{"formula": "Hf4Ru3Rh", "sg": "Pmmm, No. 47", "xc": "r2SCAN meta-GGA", "shortest Hf–Ru distance [Å]": 2.79, "shortest Hf–Rh distance [Å]": 2.80}